Calculated properties

Au12 Mg1 Pd3 [P4/mmm], substitutional Cu impurity at the Pd site (Cu_Pd) (site 2 of 2), 1 in 6 / DFT-PBEsol / density of states within about 0.4 eV of the Fermi energy 0.328 states/eV per atom
Mo2 Nb1 Ti1 [P4/mmm], substitutional Fe impurity at the Mo site (Fe_Mo), 1 in 16 / r2SCAN-L / density of states within about 0.4 eV of the Fermi energy 1.139 states/eV per atom
F1 La4 P3 [Cmmm] / optPBE-vdW / density of states within about 0.4 eV of the Fermi energy 0.448 states/eV per atom
Ga1 Ge1 Nb4 [P4/mcc] / optB88-vdW / density of states within about 0.4 eV of the Fermi energy 0.718 states/eV per atom